DFT results

K2AlH5 (space group P4/mmm), neutral H vacancy (VH) (2-fold site), 32-site supercell, all Δμ = 0 relative to the elemental phases by GAM (remark: doubtful: it includes the strain energy of another functional's geometry) → formation energy E_f 1.12 eV
Mg2Y4MnCrB2 (space group I4/mmm) by r²SCAN → spin polarization near EF -31.96 %, shear modulus (VRH average) 48.46 GPa, VRH Young's modulus 116.8 GPa, largest local spin magnetic moment μ_spin 3.233 μB, polycrystalline Poisson's ratio ν (Hill average) 0.205, longitudinal acoustic velocity (polycrystalline average) 5.724 km/s
Pt4Ni3Cu9 (space group Amm2), neutral Pt vacancy (VPt) (next to 10 Cu and 2 Ni), periodic cell with 32 atoms by r²SCAN (remark: doubtful: two programs disagree under PBEsol) → net μ_spin per cell 5.74 μB
Ti2WRh (space group P4/mmm) by HSE06 (remark: doubtful: it includes the strain energy of another functional's geometry) → formation energy -0.54 eV per atom
Sc3Ru2Ni (space group P4/mmm), Fe at the Ni position (FeNi), site fraction 1/4 by r2SCAN+rVV10 → average DOS within approximately ±0.4 eV of the Fermi level 0.478 states/eV per atom, spin polarization near EF -7.77 %, net μ_spin per cell 2.495 μB, largest local spin magnetic moment μ_spin 2.841 μB
Nb5Se4 (space group I4/m), Re substituting for Nb (7-fold site), 1 in 15 by PBEsol → substitution energy 2.34 eV
karelianite (V2O3), (11-20) surface, t_film = 4.8 Å by r2SCAN+D3(BJ)-ATM → net magnetization 0.80 μB per atom
Au3Ag7In2 (space group P2/m), Cd at the In position (CdIn), site fraction 1/4 by HISS → average DOS within approximately ±0.4 eV of the Fermi level 0.261 states/eV per atom
PdAu3Sn6 (space group P21/c), (001) surface, 19.2 Å film by PBEsol (remark: doubtful: the cells may differ in a second way, such as a distortion that only some of them made, so their differences needn't come from the stated change) → surface energy 0.81 J/m^2
Ti4CrCN4 (space group C2/m), neutral Ti vacancy (VTi) (next to 1 C and 5 N), periodic cell with 30 atoms by r2SCAN+rVV10 (remark: not the ground state) → spin polarization near EF -9.86 %, net μ_spin per cell 6.109 μB, largest local spin magnetic moment μ_spin 2.310 μB
Mg2CuAlSe4 (space group I-42m) by MS1 → computed largest Eg near the Fermi energy 1.980 eV, computed HOMO-LUMO gap 1.980 eV
Ir2AlGaO8 (space group Imm2) by TM → average DOS within approximately ±0.4 eV of the Fermi level 0.347 states/eV per atom
Y2ZnO4 (space group C2/m) by HISS → computed largest Eg near the Fermi energy 5.492 eV, computed HOMO-LUMO gap 5.492 eV
low-temperature triclinic IrTe2 by LDA → average DOS within approximately ±0.4 eV of the Fermi level 0.439 states/eV per atom
TaPt3S4Se4 (space group P3m1), neutral Pt vacancy (VPt) (site 1 of 3), periodic cell with 36 atoms by rVV10 → average DOS within approximately ±0.4 eV of the Fermi level 0.480 states/eV per atom
Pd7SeTe8 (space group C2/m), dopant pair: middle by PBEsol → average DOS within approximately ±0.4 eV of the Fermi level 0.527 states/eV per atom
CrPd6Ru2 (space group Immm) by MACE-MPA-0 (machine-learned potential) → formation energy 0.10 eV per atom
Ni7PdCu4Sn4 (space group Pmmm) by LDA → average DOS within approximately ±0.4 eV of the Fermi level 0.564 states/eV per atom
B2 RuAl, Mg at the Al position (MgAl), site fraction 1/16 by r²SCAN → average DOS within approximately ±0.4 eV of the Fermi level 0.777 states/eV per atom
Sc2Al3Si2 (space group C2/m) by PBEsol → computed band gap 0.00 eV
Hf2PdGe2 (space group P4/mbm) by HSE06 → computed band gap 0.00 eV
PbSn4S5(100) surface (space group I4), t_film = 13.7 Å by HISS → computed lowest direct band-gap energy E_dir 1.411 eV
AgZnInSe3 (space group Cm) by HSE06 → computed lowest direct band-gap energy E_dir 0.930 eV
PtCo2NiGe4 (space group Pm) by PBEsol → formation energy -0.37 eV per atom
Ca2Zn4InGa3 (space group C222), Li at the Zn position (LiZn) (site 1 of 3), site fraction 1/12 by HSE06 → substitution energy 0.22 eV
BiTe (space group P-3m1), Sr at the Bi position (SrBi) (site 3 of 3), site fraction 1/18 by SCAN+rVV10 (remark: doubtful: it includes the strain energy of another functional's geometry) → substitution energy -0.87 eV
Hf3Zr2SSe9 (space group Cm), ultrathin sheet, 1-layer by optB88-vdW → ionisation energy 5.94 eV
TaPt(100) surface (space group Pmma), t_film = 11.5 Å by r²SCAN → workfunction 4.91 eV
MoOI2Cl2 (space group P1) by mTASK → computed band gap 0.15 eV
Zr2PdAl3 (space group R-3m), Ti at the Zr position (TiZr), site fraction 1/8 by optB88-vdW (remark: doubtful: it includes the strain energy of another functional's geometry) → substitution energy 0.48 eV
Y3Ru2Au(110) surface (space group P4/mmm), t_film = 4.8 Å by HSE06 (remark: doubtful) → average DOS within approximately ±0.2 eV of the Fermi level 0.490 states/eV per atom
Mg8LaZn4 (space group I4/mmm), neutral H interstitial, 52-atom cell by PBEsol (remark: doubtful) → average DOS within approximately ±0.4 eV of the Fermi level 0.334 states/eV per atom